Simulation summary

Calculations on silver diphosphide in P2_1/c with PBEsol (remark: without LO-TO splitting) yield an ω_max(Γ) of 468 cm^-1.
With LDA, we obtain for Hf6Ag5Au in Cmm2 a N(E) within ~0.4 eV of EF of 0.511 states/eV per atom.